| Formula | Symmetry | System | Theory | Remark | Result |
|---|---|---|---|---|---|
| ordered Ga0.8Al0.2N | I-4m2, No. 119 | at 8 GPa | GFN1-xTB (tight binding) | - | volume 11.9 Å³/atom |
| BaPbS2 | Pm | - | PBEsol+D3 | doubtful | hole mass (harmonic mean over directions) 0.227 m_e |
| MgVI4 (magnesium vanadium iodide) | R-3m, No. 166 | - | DFT-LDA | - | formation energy -1.32 eV/atom |
| wolframite-type ScNbO4 | P2/c | +1% biaxial strain in the (001) plane | DFT (PBEsol) | - | static dielectric constant 26.8 |
| ZrNiAuAl intermetallic | P-3m1, No. 164 | - | r2SCAN meta-GGA | - | volume 16.5 Å³/atom |
| LuScTi4Co6 intermetallic | I4/mmm, No. 139 | - | r2SCAN meta-GGA | - | volume 14.4 Å³/atom |
| LiLuNiSn intermetallic | F-43m, No. 216 | +1% biaxial strain in the (001) plane | SevenNet-l3i5 (machine-learned potential) | - | energy relative to the unstrained cell 1.227 meV/atom; mean in-plane stress, positive in tension 1.171 GPa |
| AgSnGaF6 | P312 | -1% biaxial strain in the (11-20) plane | r2SCAN meta-GGA | - | lowest optical phonon at the zone centre (negative if imaginary) -54.95 cm⁻¹; mean electronic relative permittivity 2.908; long-wavelength refractive index (mean over directions) 1.705 |
| Pd5Al | P4/mmm | - | MS1 | - | density of states within about 0.2 eV of the Fermi level 1.072 states/eV per atom |
| Zn5NiO6 | C2/m | +3% shear strain between [100] and [010] | rigid-ion Morse (force field) | without LO-TO splitting | highest zone-center phonon frequency 725 cm-1 |
| La2FeZnO6 (lanthanum iron zinc oxide) | R-3, No. 148 | at 5 GPa | r²SCAN-L | - | largest spin moment on one atom 1.686 μB |
| Mg3Cu2In intermetallic | P4/mmm, No. 123 | -0.75% biaxial strain in the (001) plane | MS0 | doubtful: the k-mesh, or the interpolation on it, may be too coarse | energy relative to the unstrained cell 0.798 meV/atom; mean in-plane stress, positive in tension -0.795 GPa |
| MgScCu4 | F-43m | -1% uniaxial strain along [111] | DFT (PBEsol) | - | volume 14.0 Å³/atom |
| BeAl2Te3Se | P1, No. 1 | - | HSE06 hybrid DFT | - | calculated band gap 2.45 eV |
| W3SiGe5 | C2, No. 5 | - | DFT (PBEsol) | without LO-TO splitting | highest zone-center phonon frequency 353 cm-1 |
| Sr2Zn4InGaGe2 | Amm2, No. 38 | - | vdW-DF-C09 | - | volume 20.6 Å³/atom |
| Na4Be4AsP3 | I4mm, No. 107 | - | r2SCAN meta-GGA | - | formation energy -0.55 eV/atom |
| ordered In0.5Ga0.5N | Cm, No. 8 | - | HSE06 hybrid DFT | - | formation energy -0.19 eV/atom |
| ordered Mg0.5Zn0.5Cu | P4/mmm, No. 123 | - | HSE06 hybrid DFT | - | density of states within about 0.2 eV of the Fermi level 0.217 states/eV per atom |
| ScAlN2 | C2/m | - | r2SCAN meta-GGA | - | volume 9.9 Å³/atom |
| SrAuAs (strontium gold arsenide) | P6_3/mmc, No. 194 | - | r2SCAN meta-GGA | - | shear modulus (Hill average) 36.78 GPa; Young's modulus (Hill average) 92.50 GPa; elastic constant C11 149.3 GPa; elastic constant C12 60.90 GPa; elastic constant C13 26.36 GPa; elastic constant C33 83.50 GPa |
| Cd3Al3Bi3SeS2 | Cm, No. 8 | - | DFT-LDA | - | volume 27.9 Å³/atom |
| ZrPtNiCu intermetallic | Pmmm, No. 47 | - | r2SCAN meta-GGA | - | density of states within about 0.2 eV of the Fermi level 0.803 states/eV per atom; mean Fermi velocity 2.970 10⁵ m/s; Drude plasma energy (mean over directions) 4.270 eV; resistivity times mean free path, ρλ (mean over directions) 11.15 10⁻¹⁶ Ω m² |
| Zr6Ti4AgPd intermetallic | I4/mmm, No. 139 | - | PET-MAD-S 1.6 (machine-learned potential) | - | lowest optical phonon at the zone centre (negative if imaginary) 53.14 cm⁻¹ |